Computed values

formula	symmetry	system	method	result
Hf5IrSb2	#140	(100) face	DFT (r2SCAN)	surface energy γ 1.32 J/m²
orthorhombic Y2TiO5	-	-	DFT (r2SCAN)	shear modulus 72 GPa; elastic modulus (E) 185 GPa
Cr2VTe4	#12	-	DFT (r2SCAN)	net spin moment 1.29 μB/atom
Ba3ZnTiWO9	#156	-	hybrid DFT (HSE06)	formation energy -2.74 eV atom⁻¹